1. CrTiMoO₆ (space group P4₂nm): r2SCAN+U highest magnetic moment on any atom 2.41 Bohr magnetons, magnetization 0.49 T, energy change from FM to the most stable non-FM ordering 12.3 meV per magnetic atom
2. TaMnFe₂OsGe (space group Cmc2₁): r2SCAN+rVV10 highest magnetic moment on any atom 3.75 Bohr magnetons, magnetization 1.16 T, magnitude of the spin polarisation P at the Fermi energy 13 %, energy change from FM to the most stable non-FM ordering 57 meV per magnetic atom